First-principles data

According to r2SCAN+rVV10, the (01-2) face of GeVTe3 (P-1) (top layer Te, then Ge) has a site-projected magnetic moment of the outermost V atoms of 1.58 μB.

According to DFT-r2SCAN, the (001) face of Fe3Al2B2 (P2/m) (top layer Al, then Fe) has a site-projected magnetic moment of the outermost Fe atoms of 2.27 μB.